Mn3Cr3Sn2O16 (Cm) by r2SCAN+U → other spins edge below the valence band top 1.03 eV, other spins edge above the conduction band bottom 1.55 eV
tetragonal RbAc2CoO5 (No. 127) by r2SCAN+U → other spins edge below the valence band top 0.02 eV, other spins edge above the conduction band bottom 0.05 eV
RbCo(SeO4)2 (P-1) by r2SCAN+U → other spins edge below the valence band top 0.05 eV, other spins edge above the conduction band bottom 2.81 eV
rhombohedral Li2CaMnCl6 (No. 146) by r2SCAN+U → other spins edge below the valence band top 0.70 eV, other spins edge above the conduction band bottom 0.44 eV